First-principles data

According to rVV10, W2Ti2Te5Se3 (Pm) has a V/N of 25.6 Å³/atom.